Crystal, Symmetry, System, Theory, Remark, Result
Ti6Rh7Al16, Fm-3m, "neutral Mg interstitial, 29-atom cell, from the pure elements", PET-OMat-S (machine-learned potential), -, ΔEf 0.0 eV
YScSb2, P-3m1, -, HSEsol, doubtful, density of states within about 0.4 eV of the Fermi energy 0.136 states/eV per atom
VW2Si6, I4/mmm, "Nb_V, 1-in-4 replacement", SCAN+rVV10, -, density of states within about 0.4 eV of the Fermi energy 0.234 states/eV per atom
LiZrPdIn, F-43m, -, PBEsol+DMFT, -, maximum long-time d-shell magnetic moment in the paramagnetic phase 0.009 Bohr magnetons; largest unscreened (instantaneous) d-shell local moment 0.803 Bohr magnetons
IrSn4, P4/nbm, -, HSE06 hybrid DFT, -, density of states within about 0.2 eV of the Fermi energy 0.269 states/eV per atom
Fe2CoNi3(100), Cmmm, thickness t = 6.9 Å, r²SCAN+rVV10, doubtful: it includes the strain energy of another functional's geometry, E_surf 2.9 J m-2
BaRhCu2, -, "film, in (11-20) orientation,, ~8 Å thick, indexed on the ordered crystal's axes, outermost Cu replaced by Ag", DFT-LDA, -, density of states within about 0.2 eV of the Fermi energy 0.581 states/eV per atom
ScSeS(001), C2/m, thickness t = 5.0 Å, r2SCAN meta-GGA, -, ionization potential 5.5 eV
CdHg2SeO6(001), P-1, thickness t = 13.9 Å, HSE06 hybrid DFT, -, computed lowest direct band-gap energy E_dir 2.934 eV
RuO3 (ruthenium(VI) oxide), P6_322, "(11-20) surface, thickness t = 4.7 Å", r2SCAN meta-GGA, -, density of states within about 0.2 eV of the Fermi energy 0.659 states/eV per atom
ordered Ga0.75Al0.25P0.875Sb0.125, P1, "V_P^0 (site 5 of 7), supercell size: 32 atoms, reference: pure elements", MS-B86bl, doubtful: it includes the strain energy of another functional's geometry, ΔEf 3.3 eV
ZrSnTe4, Cmc2_1, "2D sheet, thickness of 2 layers", r²SCAN+D3(BJ), -, cleavage energy 0.4 J m-2